Simulation summary

| formula | symmetry | case | method | ionization potential [eV] |
|---|---|---|---|---|
| Cu2ZnSiSe2S2 | C2 | (001) surface, ending in half a plane of Zn over Se, from the bulk band edges | HSE06 | 5.7 |
| MnSO3·3H2O | P21/c | (001) surface, ending in half a plane of H over half a plane of H and O, from the bulk band edges | HSE06 | 6.3 |
| A-type Y2O3 | - | (0001) face, terminated by O over Y, from the bulk band edges | r2SCAN | 6.4 |
| LiEu2(CN2)Br3 | Fd-3m | (100) surface, ending in half a plane of Br over Br, from the bulk band edges | HSE06 | 5.1 |
| Ba2MnTaO6 | I4/mmm | (001) face, terminated by O over 2 Ba, from the bulk band edges | HSE06 | 3.9 |
| Ca5GeSe6 | C2/m | (10-1) face, terminated by Ca5GeSe6 over Ca5GeSe6, from the bulk band edges | r²SCAN+rVV10 | 4.9 |
| Cu2ZnSiSeS3 | Cm | (110) face, terminated by half a plane of Zn over S, from the bulk band edges | r2SCAN | 5.3 |
| Cu2Ga2Te3Se | C2 | (11-1) face, terminated by CuTe over GaTe, from the bulk band edges | HSE06 | 5.2 |
| SrGa2S4 | Fddd | (010) face, terminated by S over Ga, from the bulk band edges | HSE06 | 7.3 |
| Sc6WO12 | R-3 | (0001) face, terminated by 3 O over 3 O and 3 Sc, from the bulk band edges | HSE06 | 7.8 |
| Ge7Si9 | Pm | (001) face, terminated by Ge2Si2 over GeSi3, Ge3Si, GeSi3, Ge2Si2 and GeSi3, from the bulk band edges | r2SCAN | 5.0 |
| As2SeS2 | P21/c | (110) surface, ending in As over Se, from the bulk band edges | r²SCAN+rVV10 | 5.5 |
| Al5C3N | P6_3mc | (21-30) face, terminated by Al3CN over Al4C4, from the bulk band edges | HSE06 | 4.6 |
| BaBAsS4 | Pnma | (100) face, terminated by S over BAs, 2 S and S, from the bulk band edges | r²SCAN+rVV10 | 6.8 |
| CaAl2Si2-type BaMg2As2 | - | (0001) face, terminated by Mg over As, from the bulk band edges | r²SCAN+rVV10 | 4.1 |
| rocksalt ScN | Fm-3m | (110) face, terminated by ScN over ScN, from the bulk band edges | r2SCAN | 3.5 |